rVV10 gives Ta4Si3GeS4 in I-42m a volume per atom of 16 Å³/atom.

Experimentally, unstrained ZnTe (F-43m) has an electronic permittivity of 7.28 (300 K) and a refractive index of 2.98 (visible). LDA predicts that zinc telluride (under +4.5% shear between [110] and [001]) (remark: doubtful) has an average ε_∞ of 9.555 and a zero-frequency electronic refractive index (directional average) of 3.091.

r2SCAN+rVV10 gives Ga4PAs2Sb in Amm2 a theoretical min. direct gap of 0.209 eV.

r²SCAN predicts that SrSb in P6_3/mmc (at the lattice parameters of CaSb) (remark: doubtful) has an electronic density of states near the Fermi level (within about 0.2 eV) of 0.374 states/eV per atom and a mean Fermi velocity ⟨v_F⟩ of 5.626 10⁵ m/s.

PET-MAD-S 1.6 (machine-learned potential) predicts that MgZr3 in I4/mmm (-1.5% biaxial strain in the (001) plane) has a lowest zone-center optical phonon frequency (negative if imaginary) of 59.53 cm^-1.

r²SCAN predicts that Mg4CdS5 in I-4m2 (remark: doubtful) has a m_h* (harmonic average over directions) of 0.853 m_e.

PET-OMat-S (machine-learned potential) predicts that Ga3AlN2P2 in Cmm2 has a volume per atom of 16 Å³/atom.

PBEsol gives TiGaAl in P4/nmm a ΔE_f of -0.4 eV/atom.

HSE06 predicts that GaB3N4 in Pm has a volume per atom of 8 Å³/atom.

r2SCAN+rVV10 gives RhCu8 in I4/mmm an electronic density of states near the Fermi level (within about 0.2 eV) of 0.410 states/eV per atom.

r²SCAN predicts that ZrNbGe2Sb2 in P4mm (under biaxial strain of -1% in the (001) plane) has an electronic density of states near the Fermi level (within about 0.2 eV) of 0.273 states/eV per atom, a strain energy E_s of 3.049 meV per atom and a mean in-plane stress (negative in compression) of -2.520 GPa.

MACE-MPA-0 (machine-learned potential) predicts that W4Rh in R-3m has a lowest zone-center optical phonon frequency (negative if imaginary) of 29.54 cm^-1.

r²SCAN predicts that Y3PBi2 in P-3m1 has an a of 4.282 Å, a lattice parameter c of 10.72 Å, a density of 6.977 g/cm³ and an average nearest-neighbour interatomic distance of 3.013 Å.

WC predicts that GeSn in Pmma has a volume per atom of 29 Å³/atom.

LDA gives NbRuMo2 in P4/mmm a theoretical band gap of 0.0 eV.

SevenNet-l3i5 (machine-learned potential) predicts that TiTaAgAl5 in P4/mmm (remark: without LO-TO splitting) has a top zone-centre optical mode of 317 cm^-1.